Compound  Functional  Remark  Result
CH₂C(O)CHCC adsorbed on the Rh(100) surface  r2SCAN+rVV10//rev-vdW-DF2  the same calculation in rev-vdW-DF2 missed its lab check  formation energy referenced to gas-phase CH₄, H₂O and H₂ 5.25 eV
NiCl adsorbed on Al-terminated Ni2Al3(10-11)  optB88-vdW//rev-vdW-DF2  the same calculation in rev-vdW-DF2 missed its lab check  reaction energy of formation from solid nickel, gaseous HCl and gaseous H₂ -2.39 eV